4H-SiC, F(C)-V(C) pair, 4H polytype, charge +2, spin 1/2, on the quasi-cubic site of C and the quasi-cubic site of C, about C1 symmetry, nucleus: C with 4 Si at 1.86 to 1.90 Å, 4.85 Å from the atom with the most spin | HSE06 | isotropic ¹³C hyperfine coupling a 26.2 MHz | axial ¹³C hyperfine coupling b (A∥ = a + 2b) 4.84 MHz | net spin on the atom (in its Voronoi cell) 0.050 electrons | net s spin on the atom (in its PAW sphere) 0.004 electrons | net p spin on the atom (in its PAW sphere) 0.025 electrons